Simulation summary

Crystal, Space group, System, Theory, Result
Al₆Tc, "Cmcm, no. 63", "(001) slab, terminated by half a layer of Al, with Al beneath", r2SCAN, outer atoms move out from slab middle (Al) -0.25 Å
Cd₂SeTe₂Zn, "Cmc2₁, no. 36", "(110) slab, ZnSe-terminated, with CdTe beneath", r2SCAN+rVV10, outer atoms move out from slab middle (Zn) -0.60 Å; outer atoms move out from slab middle (Se) 0.09 Å
CrLaS₃, "Pnma, no. 62", "(101) slab, S-terminated, with La beneath", r2SCAN, outer atoms move out from slab middle (S) 0.02 Å
rossite CaV₂O₆·4H₂O, -, "(001) slab, H-terminated, with H and O beneath", r2SCAN, outer atoms move out from slab middle (H) 0.06 Å
Ag₅La₆Pt, "Cmmm, no. 65", "(100) slab, Ag5La6Pt-terminated, with Ag5La6Pt beneath", r2SCAN, outer atoms move out from slab middle (Pt) -0.37 Å
MnPS₃, "C2/m, no. 12", "(011) slab, terminated by half a layer of S, with half a layer of S, MnP, half a layer of S and 2 S beneath", r2SCAN+rVV10, outer atoms move out from slab middle (S) -0.03 Å
VCr2Ga, Ama2, "(010) surface, ending in half a plane of Ga over VCr", r2SCAN, outer atoms move out from slab middle (Ga) -0.06 Å
CaGaLiN₂, "P2₁/c, no. 14", "(010) slab, LiN-terminated, with CaGaN beneath", r2SCAN, outer atoms move out from slab middle (N) -0.13 Å; outer atoms move out from slab middle (Li) 0.62 Å
CuRu2O6, P42/mnm, "(101) surface, ending in O over RuO", r2SCAN, outer atoms move out from slab middle (O) 1.16 Å
Mo₂W, "Fmmm, no. 69", "(111) slab, terminated by half a layer of W, with Mo beneath", r2SCAN, outer atoms move out from slab middle (W) -0.22 Å
PPdSm, "P6₃/mmc, no. 194", "(10-10) slab, PdP-terminated, with 2 Sm beneath", r2SCAN, outer atoms move out from slab middle (Pd) -0.10 Å; outer atoms move out from slab middle (P) -0.12 Å
BLaO₃, "Pnma, no. 62", "(100) slab, BO₃-terminated, with 2 La beneath", r2SCAN, outer atoms move out from slab middle (B) -0.12 Å
Li₃N₄NbSr₂, "Pnnm, no. 58", "(010) slab, terminated by half a layer of N, with half a layer of Sr, half a layer of N and Li₂Nb beneath", r2SCAN, outer atoms move out from slab middle (N) -0.38 Å
L21 AgAuZn₂, -, "(110) slab, AgAuZn₂-terminated, with AgAuZn₂ beneath", r2SCAN, outer atoms move out from slab middle (Ag) 0.12 Å; outer atoms move out from slab middle (Au) -0.08 Å; outer atoms move out from slab middle (Zn) 0.05 Å
Ba₂O₆TeZn, "Fm-3m, no. 225", "(110) slab, terminated by 2 O, with Ba₂ZnTeO₂ beneath", r2SCAN, outer atoms move out from slab middle (O) -0.13 Å
Ag3PO4, C2/c, "(11-1) surface, ending in half a plane of Ag over O", r2SCAN, outer atoms move out from slab middle (Ag) -0.11 Å
double perovskite La₂O₆TiZn, -, "(001) slab, terminated by half a layer of La₂O₂, with 2 O, ZnTi, 2 O and La₂O₂ beneath", r2SCAN, outer atoms move out from slab middle (La) 0.02 Å; outer atoms move out from slab middle (O) 0.17 Å
BiCrFO₄, "C2/m, no. 12", "(110) slab, F-terminated, with O beneath", r2SCAN, outer atoms move out from slab middle (F) -0.04 Å
BiK₂Sn, "Pbcm, no. 57", "(110) slab, K-terminated, with K and K beneath", r2SCAN+rVV10, outer atoms move out from slab middle (K) -0.11 Å
SmZnSn, P63/mmc, "(0001) surface, ending in half a plane of Sm over Sn", r2SCAN, outer atoms move out from slab middle (Sm) -0.44 Å
CaMnSb₂, "P4/nmm, no. 129", "(101) slab, Sb-terminated, with MnSb beneath", r2SCAN+rVV10, outer atoms move out from slab middle (Sb) 0.02 Å
CdIn₄Sb₄Se, "R3m, no. 160", "(11-20) slab, CdIn₄Sb₄Se-terminated, with CdIn₄Sb₄Se beneath", r2SCAN+rVV10, outer atoms move out from slab middle (Cd) -0.74 Å; outer atoms move out from slab middle (In) -0.50 Å; outer atoms move out from slab middle (Sb) 0.35 Å; outer atoms move out from slab middle (Se) -0.19 Å
AlLaO₃, "Imma, no. 74", "(121) slab, terminated by 2 O, with O beneath", r2SCAN, outer atoms move out from slab middle (O) -0.22 Å
Al₂CaO₄, "P2₁/c, no. 14", "(001) slab, O-terminated, with 2 O beneath", r2SCAN, outer atoms move out from slab middle (O) -0.32 Å